Calculated properties

r2SCAN predicts that PtCuAl2 in Fm-3m has a V/N of 13.7 Å^3/atom.

r2SCAN predicts that Rb2TlLuF6 in Fm-3m, No. 225 has a V/N of 21.2 Å^3/atom.